DFT results

Within RPBE//rev-vdW-DF2, bond scission in SiH3CH3* to give CH3* and SiH3* on Si-terminated TaSi2(10-12) with a pre-existing Br adlayer of 7.9 atoms per nm² (supercell area of 1.53 nm²) (remark: the surface itself rearranges; an adsorbed state may be short-lived; the layer has a lower arrangement that the search missed; the layer rearranges into a higher form than its reference, and a lower one may exist; may include a further rebuilding of the surface) is found to have a reverse Ea relative to isolated adsorbed products of 2.28 eV.
the elementary step CH3OH* → CH2OH* + H* on CH2CHCH2-covered Mo(321) with 2.7 preadsorbed CH2CHCH2 per nm² (supercell area of 1.11 nm²) was studied in RPBE//rev-vdW-DF2 (remark: the layer rearranges into a higher form than its reference, and a lower one may exist), where its reverse Ea relative to isolated adsorbed products equals 1.28 eV and its ETS(covered) − ETS(clean), both relative to the gas phase equals 0.75 eV.